Computed values

We ran HSE06 ΔSCF on r2SCAN geometries on Y substituting for In in bixbyite indium oxide (space group Ia-3) (charge 0, on the In site with 6 O at 2.13 to 2.23 Å, atom: O with 3 In at 2.16 to 2.24 Å and 1 Y at 2.20 Å, 2.2 Å from the defect) (remark: such values missed their lab check) and found that its core-level O 1s binding-energy shift (relative to the perfect crystal) is -0.09 eV. We ran PBEsol ΔSCF on r2SCAN geometries on an O interstitial in periclase (magnesium oxide) (charge -2, atom: O with 4 Mg at 1.83 Å and 4 O at 2.31 Å, part of the defect) (remark: such values missed their lab check) and found that its core-level O 1s binding-energy shift (relative to the perfect crystal) is -4.15 eV. We ran PBEsol ΔSCF on r2SCAN+rVV10 geometries on an O atom (in ClMoO2; bonded to Mo) of the adsorbed product of the step MoO2Cl2 → MoO2Cl* + Cl* on bare GaN (10-10) substrate (coverage 1.01 per nm²) (remark: not checked against measurements; the product may have lower forms; less sure, as electrons probably drifted into a level that the hole pulls down) and found that its core-level O 1s binding-energy shift (relative to O bonded to Mo in gaseous MoO2Cl2) is -2.31 eV. When an O atom (neighbours Ga at 1.83 Å (which has 4 O), In at 2.07 Å (5 O), Zn at 2.31 Å (5 O); 2.54 Å from the defect) at interstitial H (charge -1; as H on metal; nearest metals Zn at 1.6 Å, Zn at 1.8 Å, Ga at 2.8 Å, Ga at 3.0 Å and In at 3.1 Å) in amorphous InGaZnO4 (cooled at 3 K/ps) is calculated with r2SCAN ΔSCF (remark: not checked against measurements; a learned potential made the glass; usually not the lowest form at this charge; without the cell's charged background, about 0.2 eV higher per unit of positive charge), the core-level O 1s binding-energy shift (relative to its element's mean in the defect-free film) is -0.80 eV. When an O atom (bonded to 3 Al at 1.77 to 1.83 Å; 4.8 Å into the amorphous Al2O3 from the interface at the C face (000-1) of 4H-SiC) in a stack of Al2O3/4H-SiC(0001) interface is calculated with r2SCAN ΔSCF on HSE06 geometries (remark: atoms' shifts narrowly missed their lab check; one small model of the interface), the core-level O 1s binding-energy shift (relative to the mean line inside the amorphous Al2O3) is 0.67 eV. We ran RPBE ΔSCF on r2SCAN+rVV10 geometries on an O atom (in OH; bonded to H, and to Si of the surface; donating an H bond to O) of reacted EtCOOH (split into C3H5O (on Ni and Si) and OH (on Si)) on NiSi(010) (clean surface, Pnma indexing, b = shortest axis) (coverage 0.89 per nm²) (remark: not checked against measurements; the thin slab distorts; the surface is metastable, as it has a lower form; other products may be lower) and found that its core-level O 1s binding-energy shift (relative to O bonded to H and C in gaseous EtCOOH, after adding the adsorbate-free surface's work function) is -4.11 eV. When a pair made of F substituting for O and interstitial H in α-alumina (charge 0, atom: O with 4 Al at 1.89 to 2.02 Å, 2.6 Å from the defect) is calculated with HSE06 ΔSCF on r2SCAN geometries (remark: such values missed their lab check), the core-level O 1s binding-energy shift (relative to the perfect crystal) is 0.24 eV. When an O atom (bonded to 2 Si at 1.61 to 1.68 Å with an angle of 131°; 3.1 Å from the defect's centre; 1.5 Å into the amorphous SiO2 from the interface) at a Si dangling bond (backed by three Si, a centre of the Pb family) (charge -1; 0.7 Å into the Si from the interface) in a stack of structural model 3 of SiO2 on (001)-oriented Si is calculated with HSE06 ΔSCF (remark: atoms' shifts narrowly missed their lab check; one small model of the interface), the core-level O 1s binding-energy shift (relative to the mean line inside the amorphous SiO2 without the defect) is -1.53 eV. We ran HSE06 ΔSCF on an added O atom (bonded to 2 Si at 1.60 Å with an angle of 136°; 6.1 Å into the amorphous SiO2 from the interface) at interstitial O (charge 0; 6.2 Å into the amorphous SiO2 from the interface) in a stack of o-phase HfO2(100) on an amorphous SiO2 layer (remark: atoms' shifts narrowly missed their lab check; one small model of the interface; includes this model's interface dipole) and found that its core-level O 1s binding-energy shift (relative to the mean line inside the orthorhombic HfO2 without the defect) is 2.01 eV. When an O atom (bonded to 1 W at 2.05 Å and 2 Zr at 2.14 to 2.19 Å; 2.6 Å from the defect's centre; 2.0 Å into the orthorhombic Hf0.5Zr0.5O2 from the electrode's outer plane that the polarization points towards) at H on O's site (1.1 Å outside the electrode's outer plane that the polarization points towards) in a stack of metal–insulator–metal stack of o-Hf0.5Zr0.5O2 and two W(001) contacts, enriched in oxygen by 6.0 atoms per nm² is calculated with r2SCAN ΔSCF (remark: atoms' shifts narrowly missed their lab check; one small model of the interface; the stack has a lower, rebuilt form; includes a wider rearrangement of the stack), the core-level O 1s binding-energy shift (relative to the same atom without the defect) is 0.44 eV. When an O atom (bonded to 1 H at 1.00 Å and 3 Al at 1.91 to 2.09 Å; bonded to the added H; 3.5 Å into the amorphous Al2O3 from the electrode's outer plane) at interstitial H (2.5 Å into the amorphous Al2O3 from the electrode's outer plane) in a stack of amorphous Al2O3 capacitor with TiN(001) electrodes and 5.2 excess O atoms per nm² is calculated with r2SCAN ΔSCF (remark: atoms' shifts narrowly missed their lab check; one small model of the interface; the stack has a lower, rebuilt form; the shift's zero is unsure by a few tenths of an eV), the core-level O 1s binding-energy shift (relative to the mean line 3 to 5.5 Å from the metal in the amorphous Al2O3 without the defect) is 1.13 eV. When an O atom (bonded to 1 H at 0.97 Å, 1 Ti at 2.06 Å and 1 Zr at 2.12 Å; bonded to the added H; 1.9 Å into the monoclinic ZrO2(010) from the electrode's outer plane) at interstitial H (2.0 Å into the monoclinic ZrO2(010) from the electrode's outer plane) in a stack of stack of ZrO2 (monoclinic, (010) orientation) between TiN(001) electrodes with its oxygen content raised by 5.5 atoms/nm² is calculated with r2SCAN ΔSCF (remark: atoms' shifts narrowly missed their lab check; one small model of the interface), the core-level O 1s binding-energy shift (relative to the same atom without the defect) is 1.93 eV. When an O atom (bonded to 1 Al at 1.85 Å and 2 Zr at 2.04 to 2.15 Å; 2.9 Å from the defect's centre; 1.7 Å into the amorphous ZrO2 from the interface) at an O vacancy (charge 0; 3.1 Å into the amorphous ZrO2 from the interface) in a stack of amorphous ZrO2/amorphous Al2O3 heterostructure is calculated with HSE06 ΔSCF (remark: atoms' shifts narrowly missed their lab check; one small model of the interface; includes a wider rearrangement of the stack), the core-level O 1s binding-energy shift (relative to the mean line inside the amorphous ZrO2 without the defect) is 0.66 eV. We ran HSE06 ΔSCF on r2SCAN geometries on an O atom (of a hydroxyl; neighbours Zn at 2.12 Å (which has 4 O), In at 2.20 Å (5 O), In at 2.27 Å (4 O); H at 0.985 Å; 0.99 Å from the defect) at interstitial H (charge -1; as a hydroxyl; nearest metals In at 2.5 Å, Zn at 2.7 Å, In at 2.7 Å, In at 2.8 Å and Zn at 3.1 Å) in In-Ga-Zn oxide (amorphous, 3:1:1 metal atomic ratio) (remark: a learned potential made the glass; it may ionize in a larger cell; metals trap two of the electrons, and in HSE06 such forms are almost never as stable as charge +1; without the cell's charged background, about 0.2 eV higher per unit of positive charge) and found that its core-level O 1s binding-energy shift (relative to its element's mean in the defect-free film) is 1.25 eV. We ran PBEsol ΔSCF on r2SCAN+rVV10 geometries on an O atom (in ClMoO2; bonded to Mo; accepting an H bond from O; one of 2 alike) of the adsorbed product of the step O-H* + MoO2Cl2 → O-MoO2Cl* + HCl on hydroxylated rutile SnO2(110), with 4.7 terminal OH and 4.7 bridging OH per nm² (coverage 0.78 per nm²) (remark: not checked against measurements; the product may have lower forms) and found that its core-level O 1s binding-energy shift (relative to O bonded to Mo in gaseous MoO2Cl2) is -2.49 eV. We ran PBEsol ΔSCF on HSE06 geometries on an O atom (bonded to 1 Si at 1.61 Å and 2 Zr at 2.11 to 2.27 Å; 0.4 Å into the amorphous SiO2 from the SiO2/ZrO2 interface nearest the channel's lower face) in a stack of ZrO2/SiO2 on Si(001) (remark: atoms' shifts narrowly missed their lab check; one small model of the interface) and found that its core-level O 1s binding-energy shift (relative to the mean line inside the amorphous SiO2 on the channel's upper face) is -0.53 eV, its initial-state part of the O 1s shift (relative to the mean line inside the amorphous SiO2 on the channel's upper face) is 0.16 eV and its final-state (screening) part of the O 1s shift (relative to the mean line inside the amorphous SiO2 on the channel's upper face) is -0.69 eV. When an O atom (bonded to 4 Hf at 2.10 to 2.32 Å; 3.6 Å into the amorphous HfO2 from the interface) in a stack of amorphous La2O3/amorphous HfO2 heterostructure is calculated with r2SCAN ΔSCF on HSE06 geometries (remark: atoms' shifts narrowly missed their lab check; one small model of the interface; includes this model's interface dipole), the core-level O 1s binding-energy shift (relative to the mean line inside the amorphous La2O3) is 1.84 eV. When an O atom (neighbours Zn at 1.95 Å (which has 4 O), In at 2.18 Å (6 O), In at 2.20 Å (4 O), In at 2.23 Å (5 O); 2.85 Å from the defect) at an O vacancy holding two H (charge 0; as two H on metals; the missing O was bonded to 2 In and 2 Zn; nearest metals Zn at 1.8 Å, In at 2.2 Å, In at 2.4 Å, Zn at 3.0 Å and Ga at 3.4 Å) in In-Ga-Zn oxide (amorphous, 1:1:2 metal atomic ratio) is calculated with HSE06 ΔSCF on r2SCAN geometries (remark: not checked against measurements; a learned potential made the glass), the core-level O 1s binding-energy shift (relative to its element's mean in the defect-free film) is 0.35 eV. When an O atom (neighbours Zn at 2.05 Å (which has 4 O), In at 2.05 Å (5 O), Zn at 2.07 Å (4 O), In at 2.28 Å (5 O); 2.5 Å from the defect) at an O vacancy (charge +2; the missing O was bonded to 1 In and 3 Zn; nearest metals Zn at 2.0 Å, Zn at 2.0 Å, Zn at 2.3 Å, In at 2.7 Å and In at 3.3 Å) in a-InZnO (In:Zn = 2:1) is calculated with HSE06 ΔSCF on r2SCAN geometries (remark: not checked against measurements; a learned potential made the glass; without the cell's charged background, about 0.2 eV higher per unit of positive charge), the core-level O 1s binding-energy shift (relative to its element's mean in the defect-free film) is 0.27 eV. When an O atom (neighbours Ga at 1.80 Å (which has 4 O), In at 2.14 Å (6 O), In at 2.22 Å (6 O)) in a-InGaO (In:Ga = 1:1) (defect-free, quenched sample 4) is calculated with HSE06 ΔSCF on r2SCAN geometries (remark: not checked against measurements; a learned potential made the glass), the core-level O 1s binding-energy shift (relative to its element's mean in the defect-free film) is -0.66 eV. We ran HSE06 ΔSCF on r2SCAN geometries on an O atom (neighbours Ga at 1.87 Å (which has 4 O), Zn at 1.98 Å (3 O), Zn at 2.01 Å (5 O), Zn at 2.15 Å (4 O); 2.55 Å from the defect) at an O vacancy holding one H (charge +1; as H on metal; the missing O was bonded to 1 In and 3 Zn; nearest metals Zn at 1.9 Å, Zn at 1.9 Å, Zn at 1.9 Å, In at 2.4 Å and Zn at 3.4 Å) in In-Ga-Zn oxide (amorphous, 1:1:4 metal atomic ratio) (remark: not checked against measurements; a learned potential made the glass; without the cell's charged background, about 0.2 eV higher per unit of positive charge) and found that its core-level O 1s binding-energy shift (relative to its element's mean in the defect-free film) is 0.14 eV. When an O atom (in C2H7HfO2; bonded to C and Hf; accepting an H bond from O; one of 2 alike) of the adsorbed product of the step O-Hf(OMe)3* → O-HfH(OMe)2* + H2C=O (earlier: Hf(OMe)4 monomer binds at O-H and loses OMe as MeOH) on (101)-oriented α-cristobalite SiO2 with a single-silanol surface concentration of 4.9 × 10¹⁴ cm⁻² (coverage 0.61 per nm²) is calculated with r2SCAN ΔSCF on r2SCAN+rVV10 geometries (remark: not checked against measurements; the product may have lower forms), the core-level O 1s binding-energy shift (relative to O bonded to C and Hf in gaseous Hf(OMe)4) is 0.24 eV, the initial-state part of the O 1s shift (relative to O bonded to C and Hf in gaseous Hf(OMe)4) is 0.92 eV and the final-state (screening) part of the O 1s shift (relative to O bonded to C and Hf in gaseous Hf(OMe)4) is -0.68 eV. When an O atom (bonded to 1 H at 0.95 Å and 1 Al at 1.72 Å with an angle of 125°; 0.9 Å into the amorphous Al2O3 from the interface) in a stack of amorphous Al2O3 on monolayer MoS2 is calculated with PBEsol ΔSCF on HSE06+D3(BJ) geometries (remark: atoms' shifts narrowly missed their lab check; one small model of the interface), the core-level O 1s binding-energy shift (relative to the mean line inside the amorphous Al2O3) is 0.71 eV, the initial-state part of the O 1s shift (relative to the mean line inside the amorphous Al2O3) is 0.65 eV and the final-state (screening) part of the O 1s shift (relative to the mean line inside the amorphous Al2O3) is 0.06 eV. When an O atom (in C6H5CoO; bonded to C, and to Ir of the surface) of reacted CoCp(CO)2 (split into C6H5CoO (on Ir) and CO (on Ir)) on 0.25 ML O(fcc)/Ir(111)-(2×2) (coverage 0.98 per nm²) is calculated with RPBE ΔSCF on r2SCAN+rVV10 geometries (remark: not checked against measurements; other products may be lower), the core-level O 1s binding-energy shift (relative to O bonded to C in gaseous CoCp(CO)2, after adding the adsorbate-free surface's work function) is -2.35 eV. When an O atom (neighbours Zn at 1.93 Å (which has 4 O), Zn at 1.99 Å (4 O), Zn at 2.06 Å (4 O), In at 2.15 Å (6 O); 2.69 Å from the defect) at interstitial H (charge -1; as H on metal; nearest metals Zn at 1.7 Å, Zn at 1.8 Å, In at 2.8 Å, Zn at 2.9 Å and Zn at 3.1 Å) in amorphous In-Zn oxide (In:Zn = 1:1) is calculated with HSE06 ΔSCF on r2SCAN geometries (remark: not checked against measurements; a learned potential made the glass; usually not the lowest form at this charge; without the cell's charged background, about 0.2 eV higher per unit of positive charge), the core-level O 1s binding-energy shift (relative to its element's mean in the defect-free film) is -0.03 eV. We ran PBEsol ΔSCF on HSE06 geometries on an O atom (bonded to 1 Al at 1.78 Å and 3 Hf at 2.02 to 2.76 Å; 2.2 Å from the defect's centre; 0.5 Å into the amorphous HfO2 from the interface) at an O vacancy (charge 0; 1.7 Å into the amorphous HfO2 from the interface) in a stack of amorphous HfO2/amorphous Al2O3 heterostructure (remark: atoms' shifts narrowly missed their lab check; one small model of the interface) and found that its core-level O 1s binding-energy shift (relative to the same atom without the defect) is 0.01 eV, its initial-state part of the O 1s shift (relative to the same atom without the defect) is 0.14 eV and its final-state (screening) part of the O 1s shift (relative to the same atom without the defect) is -0.13 eV. When an O atom (bonded to C, and to Cu of the surface; accepting an H bond from O) of intact adsorbed hexafluoroacetylacetone (enol) on clean Cu(111) (coverage 1.14 per nm²) is calculated with r2SCAN ΔSCF on r2SCAN+rVV10 geometries (remark: not checked against measurements), the core-level O 1s binding-energy shift (relative to O bonded to C in gaseous Hhfac, after adding the adsorbate-free surface's work function) is -3.48 eV, the initial-state part of the O 1s shift (relative to O bonded to C in gaseous Hhfac, after adding the adsorbate-free surface's work function) is -0.66 eV and the final-state (screening) part of the O 1s shift (relative to O bonded to C in gaseous Hhfac, after adding the adsorbate-free surface's work function) is -2.82 eV. When an O atom (bonded to H and C, and to Ti of the surface; donating an H bond to O) of intact adsorbed acetylacetone (enol) on bare TiN (100) substrate (coverage 0.86 per nm²) is calculated with r2SCAN ΔSCF on r2SCAN+rVV10 geometries (remark: not checked against measurements), the core-level O 1s binding-energy shift (relative to O bonded to H and C in gaseous Hacac, after adding the adsorbate-free surface's work function) is -3.21 eV, the initial-state part of the O 1s shift (relative to O bonded to H and C in gaseous Hacac, after adding the adsorbate-free surface's work function) is -0.84 eV and the final-state (screening) part of the O 1s shift (relative to O bonded to H and C in gaseous Hacac, after adding the adsorbate-free surface's work function) is -2.37 eV. When a surface O atom (bonded to 6 La; 1.9 Å below the adsorbate-free surface's top heavy atom) beside the adsorbed product of the step Hf(NMe2)4 → Hf(NMe2)3* + NMe2* on bare hexagonal La2O3(0001) (coverage 0.83 per nm²) is calculated with r2SCAN ΔSCF on r2SCAN+rVV10 geometries (remark: its lab check passed, but had no case like this; the substrate's O line converged slowly; the product may have lower forms; a little less sure, as it converged slowly), the core-level O 1s binding-energy shift (relative to the substrate's own line) is -0.19 eV and the final-state (screening) part of the O 1s shift (relative to the substrate's own line) is -0.23 eV. When an O atom (neighbours Zn at 2.00 Å (which has 4 O), In at 2.08 Å (5 O), In at 2.10 Å (6 O), Zn at 2.39 Å (5 O); 2.55 Å from the defect) at an O vacancy holding two H (charge 0; as two H on metals; the missing O was bonded to 2 In and 2 Zn; nearest metals Zn at 1.9 Å, In at 2.1 Å, In at 2.2 Å, Zn at 3.0 Å and Zn at 3.3 Å) in a-InZnO (In:Zn = 1:2) is calculated with r2SCAN ΔSCF (remark: not checked against measurements; a learned potential made the glass), the core-level O 1s binding-energy shift (relative to its element's mean in the defect-free film) is -0.40 eV. We ran PBEsol ΔSCF on r2SCAN+rVV10 geometries on an O atom (bonded to H and C) of intact adsorbed HCOOH on pristine CoSi2(111) terminated by a complete Si–Co–Si triple layer (coverage 0.91 per nm²) (remark: not checked against measurements; at best metastable, as a reacted form is lower) and found that its core-level O 1s binding-energy shift (relative to O bonded to H and C in gaseous HCOOH, after adding the adsorbate-free surface's work function) is -2.24 eV. We ran HSE06 ΔSCF on r2SCAN geometries on an O atom (neighbours Zn at 1.91 Å (which has 4 O), Zn at 1.91 Å (4 O), Zn at 1.96 Å (4 O), Zn at 2.30 Å (5 O); 2.58 Å from the defect) at an O vacancy (charge +2; the missing O was bonded to 1 In and 2 Zn; nearest metals Zn at 2.2 Å, Zn at 2.3 Å, In at 2.4 Å, Zn at 3.1 Å and In at 3.1 Å) in In-Ga-Zn oxide (amorphous, 2:1:3 metal atomic ratio) (remark: not checked against measurements; a learned potential made the glass; without the cell's charged background, about 0.2 eV higher per unit of positive charge) and found that its core-level O 1s binding-energy shift (relative to its element's mean in the defect-free film) is -0.29 eV.